DFT results

rev-vdW-DF2 on r²SCAN+rVV10 geometries run on one Y atom on free-standing monolayer 1H-MoS2 with O in place of one S of the upper face (remark: the same calculation in r2SCAN+rVV10 missed its lab check) finished: binding energy at the most stable site, relative to the free atom (positive = bound) = 3.80 eV, ETS − E_free atom for penetration through the sheet = 1.11 eV, energy of the most strongly bound site measured from the adatom state on the pristine sheet = -1.27 eV, energy at the through-sheet saddle point with respect to an adatom on the defect-free sheet = 3.65 eV
r²SCAN+rVV10 run on OH-terminated amorphous Al2O3 (7.2 OH nm⁻²), WF6 adsorbed on a full inhibitor layer of bis(dimethylamino)dimethylsilane (bound by SiMe2(NMe2)2 + H* → SiC4H12N* + C2H7N; 1.8 per nm²), less one molecule per cell,, 1.11 nm² supercell (remark: not checked against measurements; includes a rearrangement of the surface; one patch of a glass that a learned potential made; the slab has a lower form) finished: adsorption energy of the intact molecule, negative when bound = -1.09 eV
r²SCAN on r²SCAN+rVV10 geometries run on Si(111) with a full monolayer of OH in on-top sites, adsorbed product of the step O-H* + MoO2Cl2 → O-MoO2Cl* + HCl, adsorbed at a surface density of 0.87 × 10¹⁴ per cm² (remark: an idealized termination; the product may have lower forms) finished: change in vacuum level on adsorption (after minus before) = 0.43 eV
r²SCAN+rVV10//rev-vdW-DF2 run on an adlayer of CO on Al-terminated Al3Ta(110), 1.4 nm² cell (remark: not checked against measurements) finished: mean adsorption energy (per adsorbate, negative for favorable adsorption) at a surface density of 0.7 nm⁻² = -0.94 eV, mean adsorption energy (per adsorbate, negative for favorable adsorption) at a surface density of 2.2 nm⁻² = -0.89 eV, mean adsorption energy (per adsorbate, negative for favorable adsorption) at a surface density of 4.3 nm⁻² = -0.83 eV, mean adsorption energy (per adsorbate, negative for favorable adsorption) at a surface density of 6.5 nm⁻² = -0.85 eV, mean adsorption energy (per adsorbate, negative for favorable adsorption) at a surface density of 8.6 nm⁻² = -0.83 eV, mean adsorption energy (per adsorbate, negative for favorable adsorption) at a surface density of 10.8 nm⁻² = -0.81 eV
r²SCAN+rVV10 run on Ru(0001) (clean surface), reaction C4H11OSi* + H2O → SiMe3(OMe) + OH* at a full inhibitor layer of methoxytrimethylsilane (bound by SiMe3(OMe) → SiC4H11O* + ½ H2; 2.5 per nm²), 1.57 nm² supercell (remark: this method missed its lab check on layers' densities and losses; some of the layer's molecules broke further as it was packed) finished: energy of the transition state with respect to the separated reactants = 0.42 eV, adsorbed-product state energy with respect to the isolated reactants = -0.38 eV, energy of the separated products relative to the separated reactants = 0.53 eV, annealed-surface reaction energy, separated reactants to separated products = 0.39 eV, E_des of the gaseous product = 0.91 eV
r2SCAN run on amorphous InGaZnO4 of low density (5.24 g/cm³), O atom (bonded to 1 In, 1 Ga and 2 Zn; to 1 In, 1 Ga and 1 Zn without the defect; 3.91 Å from the defect) at an O vacancy holding one H (charge +1; as H on metal; the missing O was bonded to 1 In and 2 Zn; nearest metals In at 1.9 Å, Zn at 2.2 Å, Zn at 2.3 Å, Zn at 3.3 Å and In at 4.1 Å) (remark: such values missed their lab check; a learned potential made the glass; includes a lasting rearrangement of the glass) finished: ¹⁷O quadrupole coupling C_Q (eQV_zz/h) = 3.29 MHz, asymmetry parameter η of the electric field gradient tensor = 0.62
ωB97M(2)//PBE0-D3(BJ) run on gas-phase reaction SiCl2(py) → SiCl2 + pyridine, py: pyridine (remark: not checked against measurements) finished: enthalpy of bond dissociation at 298 K = 102.5 kJ/mol
transition-state theory on r²SCAN+rVV10 run on Cu(111) (clean surface), reaction AlMe2(OiPr) → AlMe(OiPr)* + Me* (AlMe2(OiPr) = isopropoxodimethylaluminium) at a full inhibitor layer of butanethiol (bound by BuSH → C4H9S* + ½ H2; 6.1 per nm²), cell footprint 1.48 nm², gas pressure set to 10 Pa (remark: not checked against measurements; from a constrained structure, not a true saddle; the inhibitors move aside, over an unknown barrier; with estimated vibrations) finished: log10 of the first-order pre-exponential factor for reaction of the adsorbed species in s⁻¹ at 250 °C = 11.8, log10[k(250 °C)/s⁻¹] for the adsorbed precursor state reacting = -32.4
DLPNO-CCSD(T)/CBS//B3LYP-D4 plus ωB97M-V/SMD solvation run on H2O2 + GeCl(OH)2(OGeH3) → GeCl(OH)2(OOH) + GeH3(OH) (in water), 1 mol dm⁻³ in pure water, undissociated forms, no explicit solvent (remark: checked against only a few measurements) finished: ΔG at 25 °C = 22.9 kJ/mol
harmonic transition-state theory on optB88-vdW//rev-vdW-DF2 run on the reaction cyclo[CH2CHCHCHCHCH]* → C6H6* + H* on N/Ti-terminated TiN(100) (remark: the same calculation in rev-vdW-DF2 missed its lab check on barriers) finished: decadic logarithm of the forward rate coefficient in s⁻¹ at 200 °C = 7.5, decadic logarithm of the forward rate coefficient in s⁻¹ at 300 °C = 8.6, decadic logarithm of the forward rate coefficient in s⁻¹ at 400 °C = 9.4, log10 of the backward rate constant in site⁻¹ s⁻¹ at 300 °C and unit coverages = 7.7
transition-state theory on r²SCAN+rVV10 run on a single Co adatom on Ta(110) with Al in a quarter of its top layer (remark: not checked against measurements; the added element's arrangement is assumed) finished: Γ_hop per path in the easiest direction at 25 °C = 0.015 s⁻¹, Γ_hop per path in the easiest direction at 100 °C = 13 s⁻¹, Γ_hop per path in the easiest direction at 250 °C = 29000 s⁻¹, Γ_hop per path in the easiest direction at 400 °C = 2e+06 s⁻¹
ωB97M-V/SMD//B3LYP-D4 run on aqueous cleavage of the Si-N bond of Si(OPO(OH)2)(OH)2-NHSiH3 (a cluster model of nitride in phosphoric acid) by water (helped by H3PO4), associative attack at 1 molar etchant, with 3 more water molecules included explicitly (remark: this method missed its lab check; ωB97M-V's Si-N barriers are far below those from measured etch rates) finished: Gibbs free energy barrier at 25 °C (largest rise from the reactants or any preceding minimum) = 16.8 kJ/mol, log10 of the reaction rate per bond in 1/s from the Eyring equation at 25 °C with 1 M etchant = 9.8, log10 of the bimolecular Eyring rate constant per bond (L mol⁻¹ s⁻¹, 25 °C, dilute limit) = 9.8
RPBE ΔSCF on r²SCAN+rVV10 geometries run on Mo(110) slab with a p(2×1) array of O adatoms in threefold-coordinated hollows (½ monolayer), Al atom (in CH3AlCl; bonded to C and Cl, and to 2 O of the surface) of reacted AlMe2Cl (split into CH3AlCl (on Mo and O) and CH3 (on Mo)), adsorbed at a surface density of 0.89 × 10¹⁴ per cm² (remark: not checked against measurements; other products may be lower) finished: Al 2p3/2 core-electron binding energy shift (ΔCEBE) relative to Al attached to 2 C and Cl in an isolated (CH3)2AlCl molecule, once the adsorbate-free surface's work function is added = -1.18 eV
r2SCAN run on cubic Ag2 Na1 (Fd-3m, #227), r²SCAN geometry finished: product of bulk resistivity and electron mean free path, ρ₀λ, for constant mean free path = 13.7 ×10⁻¹⁶ Ω m²
r²SCAN+rVV10 run on polar orthorhombic (Pca21) Hf0.5Zr0.5O2 with Er on 6.25% of the cation sites and compensating vacancies on 1.56% of the O sites, (111) film at -2% biaxial strain, one quasi-random Hf15Zr15Er2O63 cell finished: cell volume per cation = 33.11 Å^3, ⟨δ_polar⟩ of the anions from fluorite sites = 0.280 Å, half the trace of the in-plane stress tensor (tensile positive) = -7.9 GPa
RPBE-D3//r²SCAN+rVV10 run on atomic F adsorbed on 4H-SiC(0001), with one H on each top Si atom, coverage 1.02 per nm², reacted: on 1 Si, H came loose from the slab, and in the surface 1 Si-H bond opened (remark: not checked against measurements; other products may be lower) finished: energy change on reactive adsorption of the gas-phase molecule (negative if exothermic) = -2.59 eV
HSE06 ΔSCF on r²SCAN+rVV10 geometries run on α-cristobalite SiO2(101) with 2.4 OSiMe3 and 2.4 OH per nm², C atom (in a molecule with no bond to the surface; bonded to 2 H, O and C) of intact adsorbed EtOH, coverage 0.61 per nm² (remark: its lab check passed, but had no case like this; one of several forms of this termination) finished: C 1s binding energy (referenced to the vacuum level of the adsorbate-free surface, calibrated to one measured line) = 291.27 eV
r²SCAN+rVV10//rev-vdW-DF2 run on HMe-amd adsorbed on Al/Sc-terminated Al3Sc(111), HMe-amd: N,N'-dimethylacetamidine (remark: the same calculation in rev-vdW-DF2 missed its lab check) finished: chemisorption or physisorption energy (negative if bound) = -1.84 eV, formation energy taking CH4(g), NH3(g) and H2(g) as reference states = 3.31 eV
HSE06 run on the Σ59 (553)[1-10] symmetric tilt grain boundary in diamond-cubic Ge (remark: not checked against measurements; may depend on the cell's size) finished: grain boundary energy = 0.356 J/m²
PBE0-D3(BJ)//ωB97X-D3(BJ) run on gas-phase ion-pair formation e⁻ + BMe2Et → BMeEt⁺ + CH3⁻ + e⁻ (remark: not checked against measurements) finished: thermodynamic energy threshold E_thr at 0 K = 10.35 eV
harmonic transition-state theory on r²SCAN+rVV10//rev-vdW-DF2 run on conversion of adsorbed cyclic CCCHCHCH into adsorbed CCHCHCHC on TaSi2(10-12) with Si termination (remark: the same calculation in rev-vdW-DF2 missed its lab check on barriers; the surface itself rearranges) finished: decadic logarithm of the forward rate coefficient in s⁻¹ at 200 °C = 0.0, decadic logarithm of the forward rate coefficient in s⁻¹ at 300 °C = 2.5, decadic logarithm of the forward rate coefficient in s⁻¹ at 400 °C = 4.3
r2SCAN run on S substituting for W at the (114)[1-10] symmetric tilt grain boundary in C11b WSi2, one solute atom per 0.82 nm² (remark: not checked against measurements; the solute relaxes over 1 Å off that site) finished: impurity segregation energy at the most favourable site with respect to a substitutional lattice site in bulk WSi2 (negative = exothermic) = -2.27 eV
r²SCAN ΔSCF on r²SCAN+rVV10 geometries run on fluorinated monoclinic HfO2(001), with 7.6 bridging F per nm², Cl atom (bonded to Mo) of intact adsorbed MoO2Cl2, coverage 0.95 per nm² (remark: not checked against measurements; one of several forms of this termination; the surface is metastable, as it has a lower form; partly dissociated, with a bond stretched by over 18%) finished: Cl 2p3/2 binding energy shift relative to Cl bonded to Mo in gas-phase MoO2Cl2 = -1.59 eV, Cl 2p3/2 XPS shift due to initial-state effects, relative to Mo-bound Cl in MoO2Cl2 vapor = -0.31 eV, screening contribution to the Cl 2p3/2 binding energy shift with respect to Cl bound to Mo in gaseous MoO2Cl2 = -1.28 eV
rev-vdW-DF2 run on reaction CH2CHCHC(a) → CHCHCHC(a) + H(a) on Al-terminated γ-TiAl(110) (remark: not checked against measurements) finished: ΔE_rxn (species adsorbed separately) = -0.75 eV
CCSD(T)//ωB97X-D3(BJ) run on the gas-phase dissociation IrMeCl2 → IrCl2 + CH3 (remark: not checked against measurements) finished: energy required to break the bond at T = 0 K = 2.35 eV
HSE06 on r²SCAN geometries run on non-crystalline In-Zn oxide of metal composition In:Zn = 1:3, Zn atom (bonded to 4 O; 3.94 Å from the defect) at an O vacancy (charge 0; the missing O was bonded to 3 In and 1 Zn; nearest metals In at 2.0 Å, In at 2.0 Å, In at 2.7 Å, Zn at 2.7 Å and Zn at 2.9 Å) (remark: such values missed their lab check; a learned potential made the glass; it may ionize in a larger cell) finished: electric quadrupole interaction constant C_Q(⁶⁷Zn) = -12.1 MHz
PBEsol run on Ir/AlN(10-10) (single adatom, bare surface), no reaction with the surface (remark: the same calculation in r2SCAN+rVV10 missed its lab check) finished: E_bind vs. free atom (> 0 if bound) = 4.52 eV
PBE0-D3(BJ)/SMD//B3LYP-D4 run on aqueous cleavage of the Ge-O bond of Ge(GeH3)3-OH (a cluster model of germanium) by HF2⁻, associative attack at 1 molar etchant, with 3 more water molecules included explicitly (remark: this method missed its lab check) finished: free energy of the pre-reaction complex with respect to the isolated reactants at 25 °C = 17.8 kJ/mol, free energy of TS1 with respect to the isolated reactants at 25 °C (Ge–F formation with 2 H transfers) = 56.3 kJ/mol, relative free energy ΔG of the adduct IM1 at 25 °C (separated reactants taken as zero) = 33.7 kJ/mol, TS2 free energy referenced to the free reactants (H-transfer step, T = 25 °C) = 49.7 kJ/mol, relative free energy at 25 °C of the adduct formed as the second intermediate, with the sum of the isolated reactants set to zero = 46.8 kJ/mol, free energy of TS3 with respect to the isolated reactants at 25 °C for Ge–O bond cleavage with 2 hydrogen transfers = 58.0 kJ/mol
r2SCAN run on polar orthorhombic (Pca21) ZrO2 with Sc on 6.25% of the cation sites and compensating vacancies on 1.56% of the O sites, (001) film at +2% biaxial strain, one quasi-random Zr30Sc2O63 cell, uniform polarization reversal with oxygen crossing the cation planes, through Pbcm (remark: the same calculation in r2SCAN+rVV10 missed its lab check; real films switch at far lower fields) finished: forward intrinsic coercive field (maximum-slope estimate from the switching path) = 15.5 MV/cm, intrinsic coercive field for backward switching, from the steepest slope of the energy path = 15.2 MV/cm
RPBE run on cubic iron (Im-3m, #229), one nitrogen atom captured by a single vacancy, ferromagnetic state, N–Fe coordination number 5 (remark: rough, from a coarse k-mesh) finished: defect relaxation volume = 2.8 Å^3
r2SCAN run on rhombohedral Al4 C6 Zr3 (R-3m, #166), r²SCAN geometry finished: average carrier speed at the Fermi level = 5.15 ×10⁵ m/s
transition-state theory on HSE06-D3(BJ)//r²SCAN+rVV10 run on amorphous Si3N4 surface with 4.3 NH2 nm⁻² and 4.3 NH nm⁻², reaction C11H19O2* + H2 → Hthd + H* at a full inhibitor layer of 2,2,6,6-tetramethyl-3,5-heptanedione (enol) (bound by Hthd + NH2* → C11H19O2* + NH3; 1.7 per nm²), cell footprint 1.16 nm², gas pressure set to 10 Pa (remark: r2SCAN+rVV10 missed its lab check on layers' densities and losses; crowded by its periodic images; its edge-sharing tetrahedra may be unusually reactive; one patch of a glass that a learned potential made; the slab has a lower form) finished: log₁₀ of the net reaction rate per surface site (s⁻¹) at 150 °C, side reactions ignored = -21.7, log₁₀ of the net reaction rate per surface site (s⁻¹) at 250 °C, side reactions ignored = -17.1, log₁₀ of the net reaction rate per surface site (s⁻¹) at 350 °C, side reactions ignored = -14.0, log₁₀ of the net reaction rate per surface site (s⁻¹) at 450 °C, side reactions ignored = -11.8